{"formula": "aluminum", "sg": "No. 225", "case": "La in solid solution", "xc": "RPBE on r2SCAN geometries", "remark": "the same calculation in r2SCAN missed its lab check on differences between solutes", "equilibrium vacancy-mechanism diffusion activation energy Q, measured from its lowest-energy site [eV]": 0.57}
{"formula": "silver", "sg": "No. 225", "case": "Ni in solid solution", "xc": "DFT (r2SCAN)", "remark": "this method missed its lab check on differences between solutes", "equilibrium vacancy-mechanism diffusion activation energy Q, measured from its lowest-energy site [eV]": 1.64}
{"formula": "tungsten", "sg": "No. 223", "case": "Y in solid solution", "xc": "PBEsol on r2SCAN geometries", "remark": "the same calculation in r2SCAN missed its lab check on differences between solutes", "equilibrium vacancy-mechanism diffusion activation energy Q, measured from its lowest-energy site [eV]": 5.84}